Calculated properties

DFT (PBEsol) gives a neutral Hf vacancy in GaHfS (P4/nmm) (24-atom cell) a mean density of states in a window of roughly ±0.4 eV centred on E_F of 0.474 states/eV per atom.
MS-B86bl gives a neutral Ir interstitial in Ir3RhSi4 (Pm) (32-atom cell) (remark: doubtful: a label or description may not fit the structure that was computed) a mean density of states in a window of roughly ±0.4 eV centred on E_F of 0.333 states/eV per atom.
hybrid DFT (HSE06) predicts that P incorporated on the C sublattice (next to 3 Ta and 3 V) in VNbTaC2 (R3m) (1 in 14) has a mean density of states in a window of roughly ±0.4 eV centred on E_F of 0.308 states/eV per atom.
DFT (r2SCAN) predicts that Au incorporated on the Ni sublattice in Ni3Sc3Mg2 (P63/mcm) (1 in 12) has a mean density of states in a window of roughly ±0.4 eV centred on E_F of 0.755 states/eV per atom.
DFT (r2SCAN) gives Y incorporated on the U sublattice in ReUB3 (P63/mmc) (1 in 6) a mean density of states in a window of roughly ±0.4 eV centred on E_F of 0.460 states/eV per atom.
PBEsol+SOC gives Ru incorporated on the Ni sublattice in B2 nickel monoaluminide (Pm-3m) (1 in 16) a mean density of states in a window of roughly ±0.4 eV centred on E_F of 0.448 states/eV per atom.
HSE12 predicts that As incorporated on the Se sublattice (site 7 of 8) in MoWTa2Se8 (P1) (1 in 16) (remark: doubtful: the cells may differ in a second way, such as a distortion that only some of them made, so their differences needn't come from the stated change) has a mean density of states in a window of roughly ±0.4 eV centred on E_F of 0.216 states/eV per atom.
DFT-LDA gives Ta incorporated on the Ti sublattice in AgNi2Ti2 (P4/mbm) (1 in 12) a mean density of states in a window of roughly ±0.4 eV centred on E_F of 0.900 states/eV per atom.